First-principles data

Crystal & Symmetry & Method & Atomic volume [Å^3/atom] \\
\hline
monoclinic Ti$_4$Al$_3$Si$_4$Ge & C2 & r²SCAN & 15.1 \\